Computed values

ZnSr₃S₄ (space group P4/mmm)
functional: LDA
directional harmonic mean hole mass ⟨1/m_h*⟩⁻¹: 0.705 m_e

CO₂ (space group Pbcn)
functional: HSE06+D3
computed band-gap energy: 8.3 eV

AlV₂ (space group Cmcm)
functional: r2SCAN
volume: 14 A^3/atom

In₂NaAgS₄ (space group I4̄2m)
functional: GW (G₀W₀@r2SCAN)
computed min. direct gap: 2.194 eV

SrPb₄Te₅ (space group R3̄m), (0001) biaxial strain, ε = +0.8%
functional: r2SCAN
directional harmonic mean hole mass ⟨1/m_h*⟩⁻¹: 0.200 m_e
E_strain: 0.812 meV per atom
avg. in-plane stress (+ = tension): 0.468 GPa

Cu6Pb (space group R-3m)
functional: LDA
average DOS within approximately ±0.2 eV of the Fermi level: 0.304 states/eV per atom

SnZrSr₂O₆ (space group P2₁/c)
functional: r2SCAN+rVV10
remark: doubtful: it includes the strain energy of another functional's geometry
formation energy per atom: -3.2 eV/atom

Al₅N₂As₃ (space group R3m)
functional: PET-OMat-S (machine-learned potential)
volume: 18 A^3/atom

AcCd2BiO6 (space group R3), -3.6% biaxial strain in the (0001) plane, other dimensions held
functional: HSEsol
computed min. direct gap: 2.516 eV

AlNi₂ (space group I4/mmm)
functional: r2SCAN
average DOS within approximately ±0.2 eV of the Fermi level: 0.619 states/eV per atom
mean carrier speed at the Fermi energy: 4.009 10⁵ m/s

BiAgAu₄ (space group C2/m)
functional: MS1
average DOS within approximately ±0.2 eV of the Fermi level: 0.276 states/eV per atom

Pb₈AgCu₃Pt₄ (space group P3̄m1)
functional: r2SCAN
average DOS within approximately ±0.4 eV of the Fermi level: 0.464 states/eV per atom

Ag₂AsOF₅ (space group Imm2)
functional: AM05
volume: 18 A^3/atom

PbSnMo₆ (space group P4/mmm)
functional: LDA
average DOS within approximately ±0.2 eV of the Fermi level: 1.147 states/eV per atom

Mo₄Ti₃ (space group I4/mmm), (001) biaxial strain, ε = -0.8%
functional: PBEsol
volume: 15 A^3/atom

Sr2VGeO6 (space group Fm-3m)
functional: PBEsol
average DOS within approximately ±0.2 eV of the Fermi level: 0.426 states/eV per atom
spin polarisation of the electronic states near the Fermi level: 100 %
largest single-site spin moment (m_max): 0.967 μ_B

AlLiCu₄ (space group C2/m), +1% uniaxial deformation along [001]
functional: LDA
average DOS within approximately ±0.2 eV of the Fermi level: 0.290 states/eV per atom

NiCs₂TeO₆ (space group P3̄m1), pressure: 4 GPa
functional: LDA
computed band-gap energy: 1.4 eV

C₈H₈N₂O₂ (space group C2/c), pressure: 3 GPa
functional: GW (G₀W₀@PBE)
computed min. direct gap: 3.989 eV

CuCPS (space group Pm)
functional: r2SCAN
volume: 19 A^3/atom

Ba2Ir3O8 (space group C2/m)
functional: MACE-MPA-0 (machine-learned potential)
remark: without LO-TO splitting
maximum zone-center phonon frequency (no LO-TO splitting): 542 cm^-1

NiAuAgIn (space group F-43m)
functional: PBEsol
volume: 16 A^3/atom

LiNbO3-type TiMgO₃ (space group R3c), +1.5% uniaxial deformation along [11̄00]
functional: r2SCAN
directional harmonic mean hole mass ⟨1/m_h*⟩⁻¹: 2.067 m_e
E_strain: 1.786 meV per atom
uniaxial stress σ (positive in tension): 3.744 GPa

TaEuS₄ (space group C2/c)
functional: SevenNet-0 (machine-learned potential)
minimum optical phonon frequency ω_min at the Γ point (imaginary modes negative): 44.22 cm^-1